Cr2ICl5, sheet | GGA-PBE (remark: doubtful: the cell and its end members may not have kept one structure) | E_mix (reference: CrCl3 and CrI3 sheets of the same type): 10.80 meV/atom